Mo2Fe [Fmmm] by PBEsol+DMFT (remark: doubtful: the cells may differ in a second way, such as a distortion that only some of them made, so their differences needn't come from the stated change) -> largest long-lived d-shell local moment in the paramagnetic state 0.488 μB, maximum short-time (τ = 0) d-shell moment 1.837 μB, mass enhancement m*/m 1.445
Sn3Se4, nanosheet by r²SCAN -> density of states within about 0.4 eV of the Fermi energy 0.421 states/eV per atom
CuBiSF2 [Cmcm], (110) facet, 7.3-Å-thick slab by PET-OMAD-S (machine-learned potential) -> surface energy 0.27 J/m2
Sc4RuAg [P4/mmm], Pt substituting for Ru, 1 in 4 by LDA -> density of states within about 0.4 eV of the Fermi energy 1.330 states/eV per atom
FePdSb4 [P21/c], (001) surface, 12.8 Å film by PBEsol -> nearest-neighbor distance averaged over all atoms 2.536 Å, film thickness (nucleus to nucleus) 10.47 Å, separation of the closest pair of atoms 2.422 Å
Ag3GeS4 [I-42m], Se dopant on a S site (Se_S), 1 of 16 replaced by HSE06 -> density of states within about 0.4 eV of the Fermi energy 0.496 states/eV per atom
Mg2Pt [I4/mcm], (101) facet, 6.3-Å-thick slab by HSE06 (remark: doubtful) -> density of states within about 0.2 eV of the Fermi energy 0.304 states/eV per atom
Ta2W2S7Te [P3m1], neutral Te-on-S antisite (Te_S) (site 3 of 7), 36-atom cell, chemical potentials of the pure elements by optB88-vdW (remark: doubtful: it includes the strain energy of another functional's geometry) -> formation enthalpy 1.67 eV
ScFeGa3 [Pm-3m] by r²SCAN -> cell parameter a 6.111 Å
stannite Cu2CdSiTe4 [I-42m], (100) facet, 12.2-Å-thick slab by LDA -> valence band maximum below the vacuum level 5.26 eV
In2MnTeO8 [Cmmm], (010) facet, 10.4-Å-thick slab by HISS -> magnetization M 0.25 μB per atom
Ba2SrCa [P4mm], (110) facet, 13.5-Å-thick slab by PET-OMat-S (machine-learned potential) -> surface energy 0.24 J/m2